DFT results

At the vdW-DF3-opt1 level, the (0001) YPt2Pd3 surface in R-3m (film thickness 14.0 Å) shows a work function Φ of 4.46 eV. At the DFT-HSE06 level, a (10-10)-cut slab of TiCr2 (approx. thickness 8 Å, Mo instead of the outermost Cr) shows a work function Φ of 3.98 eV.